Computed values

Compound, Symmetry, Theory, Remark, Formation energy [eV/atom]
orthorhombic SnIn2Rh6Ti3, "Immm, #71", hybrid DFT (HSE06), -, -0.95
InGaAl4N2P4, Cm, rSCAN, doubtful: it includes the strain energy of another functional's geometry, -0.71
CrInO4, P-3m1, hybrid DFT (HSE06), -, -1.41
cubic ZnMgC, "P-43m, #215", DFT (LDA), doubtful: it includes the strain energy of another functional's geometry, 0.41
MoFeCoGe, F-43m, DFT (r2SCAN), -, 0.09
orthorhombic ordered Mg0.5Hg0.5O, "Pmmn, #59", DFT (r2SCAN), -, -1.56
trigonal Y4Ga3BN8, "P3m1, #156", PET-OMAD-S (machine-learned potential), -, -0.83
cubic Rh3IrTa12, "Fm-3, #202", DFT-PBEsol, -, -0.36